| crystal | system | functional | remark | result |
|---|---|---|---|---|
| Ge (Fd-3m) with Be on 3.12% of the Ge sites (1.4×10²¹ cm⁻³) | periodic array of neutral dopants, at the undoped r2SCAN lattice, no spin-orbit coupling, conduction band edge taken at L | HSE06 on r²SCAN geometries | not checked against measurements | shift on doping of the lowest level into which the conduction band edge splits 0.079 eV; spectral weight of the lowest level into which the conduction band edge splits 74 %; shift on doping of the second-lowest level into which the conduction band edge splits 0.456 eV; spectral weight of the second-lowest level into which the conduction band edge splits 20 % |
| P-3m1 HfS$_2$ doped with 3.1×10^20 cm^-3 Re on Hf sites (2.08% substitution) | bulk layered crystal, periodic array of neutral dopants, at the undoped r2SCAN+rVV10 lattice, no spin-orbit coupling | TASK on r²SCAN+rVV10 geometries | not checked against measurements | shift on doping of the lowest level into which the conduction band edge splits (minority spin) -0.113 eV; spectral weight of the lowest level into which the conduction band edge splits (minority spin) 52 %; shift on doping of the second-lowest level into which the conduction band edge splits (minority spin) 0.056 eV; spectral weight of the second-lowest level into which the conduction band edge splits (minority spin) 42 % |